Calculated properties

| Formula | Case | Theory | Remark | Result |
|---|---|---|---|---|
| thermal-mode ALD of CoSi, step 1 CoH(PF3)4, step 2 SiH4, on the CoSi(100) growth surface with both Co and Si in the terminating layer | doses: 10 Pa for 2 s then 100 Pa for 10 s, with 5 s purges | a mean-field microkinetic model on RPBE//rev-vdW-DF2 (worse than guessing on published processes) | this model missed its lab check; growth from the precursor alone may be false; no growth of CoSi; that may be false, as this functional puts deposition too far uphill | net Co deposition per ALD cycle at 400 °C 0.00 atoms/nm²; net Si deposition per ALD cycle at 400 °C 0.00 atoms/nm² |
| thermally driven ALD of CoSi2 on (111)-oriented, Si-terminated CoSi2 with [Co(acac)2] pulsed first, SiCl4 second and H2 third | doses: 10 Pa for 2 s then 100 Pa for 10 s then 100 Pa for 10 s, with 5 s purges, acac: acetylacetonate | a mean-field microkinetic model on r2SCAN+rVV10//rev-vdW-DF2 (worse than guessing on published processes) | this model missed its lab check; growth from the precursor alone may be false; the model has no sink for the precursor's carbon, so any that stays limits growth; the precursor may be bound too weakly, as this method favours another spin; saturation is unsure, as dense layers rebuild the surface; self-limited growth, off the film's composition, with solid SiO2 favoured; not yet steady | net Co deposition per ALD cycle at 300 °C 0.24 atoms/nm²; net Si deposition per ALD cycle at 300 °C 0.00 atoms/nm² |